{"compound": "Ti6O", "space_group": "P-31m", "system": "-3.6% biaxial strain in the (11-20) plane", "method": "optB86b-vdW", "density of states within about 0.2 eV of the Fermi level [states/eV per atom]": 0.849}
{"compound": "SiN", "space_group": "Pnnm", "method": "WC", "theoretical smallest direct gap [eV]": 2.190}
{"compound": "cubic VTlAgF6", "space_group": "F-43m", "method": "PET-OMat-S (machine-learned potential)", "shear modulus (Hill average) [GPa]": 8.00, "Young's modulus (Hill average) [GPa]": 22.32, "elastic constant C11 [GPa]": 48.81, "elastic constant C12 [GPa]": 29.01, "elastic constant C44 [GPa]": 6.93, "Poisson's ratio (Hill average)": 0.396}
{"compound": "rhombohedral SnGe3Se4", "space_group": "R-3m", "method": "DFT (r2SCAN)", "volume [Å³ per atom]": 23}
{"compound": "monoclinic HfCrCN", "space_group": "P2_1/c", "method": "DFT (PBEsol)", "remark": "doubtful: it relaxed to a cell whose proportions differ from the given one's by over 8%", "density of states within about 0.4 eV of the Fermi level [states/eV per atom]": 0.501, "spin polarisation near the Fermi level [%]": 11.33, "highest zone-centre vibration of the computed cell [cm⁻¹]": 733.5, "largest spin moment on one atom [μB]": 0.967, "energy relative to the I-4m2 order [meV/atom]": -21.87}
{"compound": "rutile TaO2", "space_group": "P42/mnm", "system": "-3.6% biaxial strain in the (110) plane", "method": "optB88-vdW", "density of states within about 0.2 eV of the Fermi level [states/eV per atom]": 0.330}
{"compound": "monoclinic Pb8S5SeTe2", "space_group": "P2/m", "method": "MACE-MPA-0 (machine-learned potential)", "volume [Å³ per atom]": 30}
{"compound": "orthorhombic MgCdSe2", "space_group": "Pmmn", "system": "on the lattice of PbMgSe2", "method": "hybrid DFT (HSE06)", "remark": "doubtful", "onset of strong absorption (10 per μm) [eV]": 2.351, "extinction coefficient at 589 nm": 0.369}
{"compound": "orthorhombic bismuth oxysulphide (Bi2O2S)", "space_group": "Pnnm", "system": "+1.5% biaxial strain in the (100) plane, other dimensions held", "method": "DFT (r2SCAN)", "electron effective mass [electron masses]": 0.22}
{"compound": "Cr2NiAg", "space_group": "P4/mmm", "method": "DFT-LDA", "volume [Å³ per atom]": 12}
{"compound": "FeB-type TiSi", "space_group": "Pnma", "method": "hybrid DFT (HSE06)", "volume [Å³ per atom]": 15}
{"compound": "trigonal PtSnSSe3", "space_group": "P3m1", "system": "+0.75% shear strain between [0001] and [11-20]", "method": "r2SCAN+D3(BJ)", "mean distance to the nearest neighbour [Å]": 2.571, "shortest distance from Pt to its first shell of neighbours [Å]": 2.442, "longest distance from Pt to its first shell of neighbours [Å]": 2.501}
{"compound": "tetragonal RhLi4O4", "space_group": "I4/m", "method": "hybrid DFT (HSE06)", "shear modulus (Hill average) [GPa]": 31.70, "Young's modulus (Hill average) [GPa]": 82.53, "elastic constant C11 [GPa]": 98.63, "elastic constant C12 [GPa]": 49.32, "elastic constant C13 [GPa]": 56.86, "elastic constant C33 [GPa]": 101.6}
{"compound": "rhombohedral AlGaIn5Sb7", "space_group": "R3m", "method": "DFT (PBEsol)", "density of states within about 0.4 eV of the Fermi level [states/eV per atom]": 0.540}
{"compound": "monoclinic Al6AsP5", "space_group": "Cm", "system": "+2% uniaxial strain along [001]", "method": "LAK", "electron effective mass [electron masses]": 0.35}
{"compound": "orthorhombic Cu4Y3As4", "space_group": "Immm", "method": "DFT (PBEsol)", "remark": "without LO-TO splitting", "highest zone-center phonon [cm⁻¹]": 295}